{"compound": "V₃SbH₄", "space_group": "No. 123", "system": "double counting: fixed, kelvin: 600", "method": "PBEsol+DMFT at 600 K with a fixed double counting, paramagnetic", "theoretical paramagnetic-phase band gap from dynamical mean-field theory [eV]": 0.0, "m*/m_band (DMFT)": 2.0, "Sommerfeld constant per formula unit calculated within DMFT [mJ/(mol K²)]": 26.5, "largest long-lived local moment of the paramagnet along a single axis from dynamical mean-field theory [μB]": 1.1, "largest unscreened (instantaneous) local moment along one axis within DMFT [μB]": 2.25}
{"compound": "AlTi₆GeH₂", "space_group": "No. 225", "system": "double counting: fixed, kelvin: 600", "method": "PBEsol+DMFT at 600 K with a fixed double counting, paramagnetic", "theoretical paramagnetic-phase band gap from dynamical mean-field theory [eV]": 0.0, "m*/m_band (DMFT)": 1.2, "Sommerfeld constant per formula unit calculated within DMFT [mJ/(mol K²)]": 42.4, "largest long-lived local moment of the paramagnet along a single axis from dynamical mean-field theory [μB]": 0.2, "largest unscreened (instantaneous) local moment along one axis within DMFT [μB]": 1.64}
{"compound": "Nb₄NiC₂S₄", "space_group": "No. 10", "method": "PBEsol+DMFT at 600 K with a fixed double counting, paramagnetic", "theoretical paramagnetic-phase band gap from dynamical mean-field theory [eV]": 0.0, "m*/m_band (DMFT)": 2.0, "Sommerfeld constant per formula unit calculated within DMFT [mJ/(mol K²)]": 30.8, "largest unscreened (instantaneous) local moment along one axis within DMFT [μB]": 1.66, "largest long-lived local moment of the paramagnet along a single axis from dynamical mean-field theory [μB]": 0.6}
{"compound": "MoN", "space_group": "No. 62", "system": "double counting: following, kelvin: 600", "method": "PBEsol+DMFT at 600 K, paramagnetic", "theoretical paramagnetic-phase band gap from dynamical mean-field theory [eV]": 0.0, "m*/m_band (DMFT)": 1.1, "Sommerfeld constant per formula unit calculated within DMFT [mJ/(mol K²)]": 2.0, "largest long-lived local moment of the paramagnet along a single axis from dynamical mean-field theory [μB]": 0.1, "largest unscreened (instantaneous) local moment along one axis within DMFT [μB]": 1.65, "experiment": "MoN (phase not stated): band gap 0 eV (a metal, no gap)"}
{"compound": "FeBa₂O₄", "space_group": "No. 64", "system": "double counting: fixed, kelvin: 600", "method": "PBEsol+DMFT at 600 K with a fixed double counting, paramagnetic", "theoretical paramagnetic-phase band gap from dynamical mean-field theory [eV]": 0.0, "largest long-lived local moment of the paramagnet along a single axis from dynamical mean-field theory [μB]": 3.4, "largest unscreened (instantaneous) local moment along one axis within DMFT [μB]": 3.58}
{"compound": "Fe₃MnB", "space_group": "No. 63", "system": "double counting: fixed, kelvin: 600", "method": "PBEsol+DMFT at 600 K with a fixed double counting, paramagnetic", "theoretical paramagnetic-phase band gap from dynamical mean-field theory [eV]": 0.0, "largest long-lived local moment of the paramagnet along a single axis from dynamical mean-field theory [μB]": 2.9, "largest unscreened (instantaneous) local moment along one axis within DMFT [μB]": 3.25}
{"compound": "BeMn₂B₂", "space_group": "No. 71", "system": "double counting: fixed, kelvin: 600", "method": "PBEsol+DMFT at 600 K with a fixed double counting, paramagnetic", "theoretical paramagnetic-phase band gap from dynamical mean-field theory [eV]": 0.0, "m*/m_band (DMFT)": 2.6, "Sommerfeld constant per formula unit calculated within DMFT [mJ/(mol K²)]": 38.1, "largest long-lived local moment of the paramagnet along a single axis from dynamical mean-field theory [μB]": 1.0, "largest unscreened (instantaneous) local moment along one axis within DMFT [μB]": 2.13}
{"compound": "TcNiAc₂O₆", "space_group": "No. 123", "system": "j: 0.93, double counting: following, kelvin: 600", "method": "PBEsol+DMFT at 600 K with J = 0.93 eV and no U on the anions, paramagnetic", "theoretical paramagnetic-phase band gap from dynamical mean-field theory [eV]": 0.3, "largest long-lived local moment of the paramagnet along a single axis from dynamical mean-field theory [μB]": 2.5, "largest unscreened (instantaneous) local moment along one axis within DMFT [μB]": 2.75}
{"compound": "TiCl₃", "space_group": "No. 221", "system": "double counting: following, kelvin: 600", "method": "PBEsol+DMFT at 600 K, paramagnetic", "theoretical paramagnetic-phase band gap from dynamical mean-field theory [eV]": 0.0, "m*/m_band (DMFT)": 2.5, "Sommerfeld constant per formula unit calculated within DMFT [mJ/(mol K²)]": 18.2, "largest long-lived local moment of the paramagnet along a single axis from dynamical mean-field theory [μB]": 0.7, "largest unscreened (instantaneous) local moment along one axis within DMFT [μB]": 1.44}
{"compound": "TiLuO₃ perovskite", "system": "double counting: following, kelvin: 1200", "method": "PBEsol+DMFT at 1200 K, paramagnetic", "theoretical paramagnetic-phase band gap from dynamical mean-field theory [eV]": 0.5, "largest long-lived local moment of the paramagnet along a single axis from dynamical mean-field theory [μB]": 0.9, "largest unscreened (instantaneous) local moment along one axis within DMFT [μB]": 1.33}
{"compound": "NiCo₃Mn₂Si₂", "space_group": "No. 224", "system": "double counting: fixed, kelvin: 600", "method": "PBEsol+DMFT at 600 K with a fixed double counting, paramagnetic", "theoretical paramagnetic-phase band gap from dynamical mean-field theory [eV]": 0.0, "largest long-lived local moment of the paramagnet along a single axis from dynamical mean-field theory [μB]": 3.4, "largest unscreened (instantaneous) local moment along one axis within DMFT [μB]": 3.55}
{"compound": "MnSrO₂", "space_group": "No. 63", "system": "double counting: following, kelvin: 600", "method": "PBEsol+DMFT at 600 K, paramagnetic", "theoretical paramagnetic-phase band gap from dynamical mean-field theory [eV]": 0.0, "largest long-lived local moment of the paramagnet along a single axis from dynamical mean-field theory [μB]": 4.6, "largest unscreened (instantaneous) local moment along one axis within DMFT [μB]": 4.62}
{"compound": "La2ScMoO6", "space_group": "P21/c", "system": "double counting: following, kelvin: 600", "method": "PBEsol+DMFT at 600 K, paramagnetic", "theoretical paramagnetic-phase band gap from dynamical mean-field theory [eV]": 1.3, "largest long-lived local moment of the paramagnet along a single axis from dynamical mean-field theory [μB]": 2.6, "largest unscreened (instantaneous) local moment along one axis within DMFT [μB]": 2.83}
{"compound": "K2CoMnS4", "space_group": "C2", "system": "double counting: fixed, kelvin: 600", "method": "PBEsol+DMFT at 600 K with a fixed double counting, paramagnetic", "theoretical paramagnetic-phase band gap from dynamical mean-field theory [eV]": 0.0, "largest long-lived local moment of the paramagnet along a single axis from dynamical mean-field theory [μB]": 2.3, "largest unscreened (instantaneous) local moment along one axis within DMFT [μB]": 2.85}
{"compound": "NiLi₂F₅", "space_group": "No. 12", "system": "double counting: following, kelvin: 600", "method": "PBEsol+DMFT at 600 K, paramagnetic", "theoretical paramagnetic-phase band gap from dynamical mean-field theory [eV]": 5.0, "largest long-lived local moment of the paramagnet along a single axis from dynamical mean-field theory [μB]": 2.8, "largest unscreened (instantaneous) local moment along one axis within DMFT [μB]": 2.84}
{"compound": "GaZnFe₆", "space_group": "No. 225", "system": "double counting: fixed, kelvin: 600", "method": "PBEsol+DMFT at 600 K with a fixed double counting, paramagnetic", "theoretical paramagnetic-phase band gap from dynamical mean-field theory [eV]": 0.0, "largest long-lived local moment of the paramagnet along a single axis from dynamical mean-field theory [μB]": 1.8, "largest unscreened (instantaneous) local moment along one axis within DMFT [μB]": 2.33}
{"compound": "CoFeZr", "space_group": "No. 74", "system": "double counting: fixed, kelvin: 600", "method": "PBEsol+DMFT at 600 K with a fixed double counting, paramagnetic", "theoretical paramagnetic-phase band gap from dynamical mean-field theory [eV]": 0.0, "m*/m_band (DMFT)": 2.0, "Sommerfeld constant per formula unit calculated within DMFT [mJ/(mol K²)]": 22.1, "largest long-lived local moment of the paramagnet along a single axis from dynamical mean-field theory [μB]": 1.0, "largest unscreened (instantaneous) local moment along one axis within DMFT [μB]": 2.05}
{"compound": "Ni₂Co₂FeTh", "space_group": "No. 65", "system": "double counting: fixed, kelvin: 600", "method": "PBEsol+DMFT at 600 K with a fixed double counting, paramagnetic", "theoretical paramagnetic-phase band gap from dynamical mean-field theory [eV]": 0.0, "largest long-lived local moment of the paramagnet along a single axis from dynamical mean-field theory [μB]": 2.0, "largest unscreened (instantaneous) local moment along one axis within DMFT [μB]": 2.45}
{"compound": "CsNi2Te2", "space_group": "I4/mmm", "system": "double counting: fixed, kelvin: 600", "method": "PBEsol+DMFT at 600 K with a fixed double counting, paramagnetic", "theoretical paramagnetic-phase band gap from dynamical mean-field theory [eV]": 0.0, "m*/m_band (DMFT)": 1.8, "Sommerfeld constant per formula unit calculated within DMFT [mJ/(mol K²)]": 24.0, "largest long-lived local moment of the paramagnet along a single axis from dynamical mean-field theory [μB]": 0.3, "largest unscreened (instantaneous) local moment along one axis within DMFT [μB]": 1.02}
{"compound": "full-Heusler VCo₂Si", "system": "double counting: fixed, kelvin: 600", "method": "PBEsol+DMFT at 600 K with a fixed double counting, paramagnetic", "theoretical paramagnetic-phase band gap from dynamical mean-field theory [eV]": 0.0, "m*/m_band (DMFT)": 1.9, "Sommerfeld constant per formula unit calculated within DMFT [mJ/(mol K²)]": 39.6, "largest long-lived local moment of the paramagnet along a single axis from dynamical mean-field theory [μB]": 0.6, "largest unscreened (instantaneous) local moment along one axis within DMFT [μB]": 1.84}
{"compound": "NiSeI", "space_group": "P3m1", "system": "double counting: following, kelvin: 600", "method": "PBEsol+DMFT at 600 K, paramagnetic", "theoretical paramagnetic-phase band gap from dynamical mean-field theory [eV]": 0.0, "m*/m_band (DMFT)": 1.3, "Sommerfeld constant per formula unit calculated within DMFT [mJ/(mol K²)]": 6.9, "largest long-lived local moment of the paramagnet along a single axis from dynamical mean-field theory [μB]": 0.2, "largest unscreened (instantaneous) local moment along one axis within DMFT [μB]": 1.05}
{"compound": "He₂CoFeF₆", "space_group": "No. 10", "system": "double counting: following, kelvin: 600", "method": "PBEsol+DMFT at 600 K, paramagnetic", "theoretical paramagnetic-phase band gap from dynamical mean-field theory [eV]": 4.7, "largest long-lived local moment of the paramagnet along a single axis from dynamical mean-field theory [μB]": 4.8, "largest unscreened (instantaneous) local moment along one axis within DMFT [μB]": 4.81}
{"compound": "Ni₂BaGe", "space_group": "No. 59", "system": "double counting: fixed, kelvin: 600", "method": "PBEsol+DMFT at 600 K with a fixed double counting, paramagnetic", "theoretical paramagnetic-phase band gap from dynamical mean-field theory [eV]": 0.0, "m*/m_band (DMFT)": 1.2, "Sommerfeld constant per formula unit calculated within DMFT [mJ/(mol K²)]": 6.2, "largest long-lived local moment of the paramagnet along a single axis from dynamical mean-field theory [μB]": 0.1, "largest unscreened (instantaneous) local moment along one axis within DMFT [μB]": 0.95}
{"compound": "C15 V₂Ta", "space_group": "No. 227", "system": "double counting: fixed, kelvin: 600", "method": "PBEsol+DMFT at 600 K with a fixed double counting, paramagnetic", "theoretical paramagnetic-phase band gap from dynamical mean-field theory [eV]": 0.0, "m*/m_band (DMFT)": 1.1, "Sommerfeld constant per formula unit calculated within DMFT [mJ/(mol K²)]": 16.8, "largest long-lived local moment of the paramagnet along a single axis from dynamical mean-field theory [μB]": 0.2, "largest unscreened (instantaneous) local moment along one axis within DMFT [μB]": 1.85, "experiment": "V2Ta (C-15, Fd-3m): band gap 0 eV (a metal, no gap)"}